With PBEsol, we obtain for Na2NbNO6 [R32] a V/N of 14.3 Å³ per atom. Calculations on HfZrTiN3 [P3m1] (+1% uniaxial strain along [0001]) with PBEsol yield an average transverse strain of -0.304 %. With MACE-MPA-0+D3(BJ) (machine-learned potential), we obtain for ScInAl2O6 [R3] a frequency of the lowest Γ-point optical mode (negative values denote imaginary frequencies) of 167.5 1/cm. With PBEsol, we obtain for ordered SnHf0.5Ti0.5O3 [P4/mmm] a computed direct gap Eg,dir of 1.088 eV. With PBE, we obtain for ordered AlP0.5As0.5 [R3m] (on the lattice of Ga2PAs) a frequency of the lowest Γ-point optical mode (negative values denote imaginary frequencies) of 93.47 1/cm. With PBE0, we obtain for 27R-silicon carbide a computed direct gap Eg,dir of 4.958 eV. As measured, SiC (3C, F-43m) has a smallest direct gap of 6.0 eV (298 K). With Stillinger-Weber (force field), we obtain for ordered ZnS0.5Se0.5 [P-4m2] a V/N of 21.5 Å³ per atom. With HSE06, we obtain for PbZrO3 [Amm2] a computed direct gap Eg,dir of 3.984 eV.